Task: estimate the r²SCAN result for La on the Hf sublattice at the (-111) twin boundary of monoclinic HfO2 (substituting on the most compressed Hf site, charge -1, one solute atom per 1.32 nm²) (remark: not checked against measurements; no finite-size charge correction; the two grains differ in potential).
Answer: segregation energy relative to a substitutional site in bulk HfO2 (negative = favorable segregation) 0.16 eV